| formula | symmetry | case | method | density of states within about 0.4 eV of the Fermi energy [states/eV per atom] |
|---|---|---|---|---|
| YB6 (yttrium boride) | Pm-3m | Sn atom occupying an Y lattice site (Sn_Y), sublattice concentration 1/8 | DFT (PBEsol) | 0.126 |